At the LAK level, BiAg₃Te₄ in C2/m shows a DOS near EF (about ±0.2 eV) of 0.363 states/eV per atom.

At the DFT (PBEsol) level, CaSiGeO₅ in C2/c shows an orientationally averaged electronic relative permittivity εr,∞ of 3.545 and a n∞ (orientational average) of 1.883.